Simulation summary

At the DFT (r2SCAN) level, Cu₂AuSiS₄ in I4̄2m, #121 shows an absorption of a small sphere in water (400 to 700 nm) of 2.6 μm²/μm³ and an absorption of a small sphere in water (700 to 1350 nm) of 15 μm²/μm³.
According to DFT (r2SCAN), Ca3Ni2In3 in C2/m has an absorption of a small sphere in water (400 to 700 nm) of 25 μm²/μm³ and an absorption of a small sphere in water (700 to 1350 nm) of 5.8 μm²/μm³.